Cu$_2$Fe$_2$Br$_7$ (C2/c) by r2SCAN+U+rVV10 => mean Bader charge (Cu) 0.65 e, mean Bader charge (Fe) 1.22 e, mean Bader charge (Br) -0.53 e